PBEsol run on ferroelectric LiNbO3 (space group R3c), started as R3c finished: E_f = -2.68 eV/atom; vs experiment: formation enthalpy = -1338 kJ/mol
PBEsol run on ordered Ta₀.₅Nb₀.₅VO₅ (space group Pm) finished: E_f = -2.51 eV/atom
PBE+U run on CaMn2F8 (space group I422) finished: E_f = -3.13 eV/atom
LDA+SOC run on ReWS₃Se (space group P3m1) (remark: doubtful: it includes the strain energy of another functional's geometry) finished: E_f = -0.64 eV/atom
SevenNet-l3i5 (machine-learned potential) run on Al4P3As (space group P-4m2) finished: E_f = -0.61 eV/atom
PBEsol run on ordered Sc₀.₇₅Al₀.₂₅N (space group Pmmm) finished: E_f = -1.81 eV/atom
PBEsol run on Ag₂H₆SeSO₁₀ (space group P1) finished: E_f = -0.93 eV/atom
r2SCAN+rVV10 run on Pb₅C₄Ge (space group R3m) finished: E_f = 1.24 eV/atom
MS2 run on cubic ZrO2 (space group Fm-3m) finished: E_f = -3.61 eV/atom; vs experiment: ZrO2 (phase not stated): formation enthalpy = -1090 kJ/mol (298 K)
MACE-MPA-0+D3(BJ) (machine-learned potential) run on ordered AlP₀.₅As₀.₂₅Sb₀.₂₅ (space group P4̄2m) finished: E_f = -0.37 eV/atom
MACE-MPA-0 (machine-learned potential) run on ordered Hf₀.₈Zr₀.₂O₂ (space group C2/m) finished: E_f = -3.62 eV/atom
LDA run on Ga₄NSb₃ (space group Amm2) (remark: doubtful: it includes the strain energy of another functional's geometry) finished: E_f = 0.04 eV/atom
PBEsol run on Ni₂PtMn (space group C2/m) (remark: doubtful: it includes the strain energy of another functional's geometry) finished: E_f = -0.05 eV/atom
SevenNet-0 (machine-learned potential) run on ZnNb2Se6 (space group P42/mnm) finished: E_f = -0.51 eV/atom
PET-OMAD-S (machine-learned potential) run on ordered ZnS₀.₆Se₀.₂Te₀.₂ (space group C222) finished: E_f = -0.68 eV/atom
PBEsol run on Au4InSn (space group C2) finished: E_f = -0.12 eV/atom
r2SCAN run on ordered Si₀.₅Sn₀.₅ (space group P6₃mc) (remark: doubtful: it includes the strain energy of another functional's geometry) finished: E_f = 0.16 eV/atom
PBE+U run on Mn₄TlSbO₉ (space group C2/m) finished: E_f = -1.67 eV/atom
PBEsol run on InCu₄ (space group P6̄m2) finished: E_f = 0.24 eV/atom
PBE run on cadmium diphosphide (space group I4₁22) (remark: doubtful: it includes the strain energy of another functional's geometry) finished: E_f = -0.11 eV/atom
r2SCAN run on AlInTe₃ (space group P6₃/mmc) (remark: doubtful: it includes the strain energy of another functional's geometry) finished: E_f = -0.29 eV/atom
PBEsol run on CaGeH4 (space group P-6m2) (remark: doubtful: it includes the strain energy of another functional's geometry) finished: E_f = -0.06 eV/atom
PBEsol run on Sn₂RbAsBr₂ (space group P6̄m2) finished: E_f = -0.77 eV/atom
PBEsol run on NbSnC2 (space group P-3m1) finished: E_f = 0.47 eV/atom